crystal, symmetry, case, method, remark, result, lab value
TlCdRhBr6, "P312, No. 149", on the lattice of TlCdRhCl6, SCAN, -, computed E_g^dir 1.889 eV, -
HfPbSi2CGe3, "Cm, No. 8", -, PBEsol, -, Θ_D (elastic) 260.7 K, -
LiInCu4, "F-43m, No. 216", -, r²SCAN, -, volume per atom 13.9 A^3/atom, -
SrCu2SiS3Se, "P1, No. 1", -, r²SCAN, -, longest Se bond length in the first coordination shell 2.360 Å, -
In4Se3S, Cm, -, HSE06+D3(BJ), -, volume per atom 27.4 A^3/atom, -
ordered Hf0.75Zr0.25S2, "C2/m, No. 12", -, HSE06, -, computed E_g^dir 1.305 eV, -
BaPdAgGa, R3m, -, PBEsol, -, bulk modulus B_0 54 GPa, -
CsAgO2, C2/c, -, HSE06, -, lattice constant a 7.211 Å; cell length b 9.972 Å; c 5.833 Å; mass density 4.541 g/cm³; average nearest-neighbour interatomic distance 2.243 Å; cell angle beta (conventional cell) 108.0 deg, -
MgBeZn2S4, P3m1, -, r²SCAN, -, hole effective mass m_h* harmonically averaged over directions 0.618 mₑ, -
RuWCN, Pmn21, -, LAK, doubtful: it includes the strain energy of another functional's geometry, formation energy from the elements 0.11 eV/atom, -
Sr2CoPdN, "P4/mmm, No. 123", -, HSE06, -, volume per atom 20.3 A^3/atom, -
TaWRu4Pt2, "I4/mmm, No. 139", -, HSE06, without LO-TO splitting, highest-frequency Γ mode without LO–TO splitting 267 1/cm, -
Ni5SiAs, "P4/mmm, No. 123", on the lattice of Ni5GaAs, LDA, -, computed band gap E_g 0.00 eV, -
BaPH, "R3m, No. 160", -, r2SCAN-L, -, formation energy from the elements -0.90 eV/atom, -
K3InBr4, "I4/mmm, No. 139", +2.4% biaxial strain in the (001) plane, PET-OMat-S (machine-learned potential), -, volume per atom 39.2 A^3/atom, -
V5Mo3, "Cmmm, No. 65", -, SevenNet-0 (machine-learned potential), doubtful: it relaxed to a cell whose proportions differ from the given one's by over 8%; without LO-TO splitting, highest-frequency Γ mode without LO–TO splitting 259 1/cm, -
AlAsO4, I41/amd, -, vdW-DF-cx, -, formation energy from the elements -1.86 eV/atom, AlAsO4 (P3121): formation enthalpy = -1431.1 kJ/mol (298.15 K)
Mn3Mo, Immm, -2.4% biaxial strain in the (001) plane, optB86b-vdW, -, magnetic moment 0.74 μ_B/atom, -
YPdSi2, R-3m, -, PBEsol, without LO-TO splitting, highest-frequency Γ mode without LO–TO splitting 312 1/cm, -
YTiInGa, F-43m, -, LDA, not the ground state, computed band gap E_g 0.00 eV, -
NaCuC2, "P4/mmm, No. 123", -, SevenNet-l3i5 (machine-learned potential), -, lowest ω_opt(Γ) (< 0 if imaginary) 70.90 1/cm, -
Zr2PbGeS6Se2, "Cm, No. 8", -, rVV10, without LO-TO splitting, highest-frequency Γ mode without LO–TO splitting 493 1/cm, -
TiWCrC3, "P3m1, No. 156", -, SevenNet-l3i5 (machine-learned potential), -, formation energy from the elements -0.24 eV/atom, -
Cs2Li4BrCl5, "I-42m, No. 121", -, PBEsol, -, low-frequency dielectric constant 6.0, -
Ba4SnSiS8, "Pm, No. 6", -, r2SCAN+SOC, doubtful: the cell and its end members may not have kept one structure, mixing energy relative to Ba2SiS4 and Ba2SnS4 in the P21/m structure 8.236 meV atom⁻¹, -
Zr2WSi2, "P4/mbm, No. 127", -, PET-OMat-S (machine-learned potential), -, C44 128.3 GPa; Poisson's ratio (Voigt–Reuss–Hill average) 0.217; longitudinal acoustic velocity (polycrystalline average) 6.223 km/s; transverse sound velocity v_t of the polycrystalline aggregate 3.743 km/s; Θ_D (elastic) 478.3 K, -
Li6OTe2, "P-3m1, No. 164", -, r2SCAN+D3(BJ)-ATM, -, formation energy from the elements -1.41 eV/atom, -
Ag5Cu3, "P4/mmm, No. 123", +0.75% uniaxial strain along [110], HSE06, -, volume per atom 15.6 A^3/atom, -
AlGaSe5, "I-4, No. 82", -, LDA, -, G_VRH 25.48 GPa; Young's modulus (Voigt–Reuss–Hill average) 59.58 GPa; ω_max(Γ) of the simulation cell 375.7 1/cm; mixing energy relative to Ga2Se5 and Al2Se5 in the I4/m structure 0.966 meV atom⁻¹; Poisson's ratio (Voigt–Reuss–Hill average) 0.169; longitudinal acoustic velocity (polycrystalline average) 3.574 km/s, -
Cd4MgS4Te, "I-4m2, No. 119", -, PBEsol, -, volume per atom 25.9 A^3/atom, -
Ta2CrIr, P4/mmm, "-3.6% biaxial strain in the (001) plane, other dimensions held", PBEsol+DMFT, -, computed band gap E_g 0.00 eV, -
ordered ZrIn0.5Al0.5, "P4/mmm, No. 123", +0.5% biaxial strain in the (100) plane, LDA, -, volume per atom 19.6 A^3/atom, -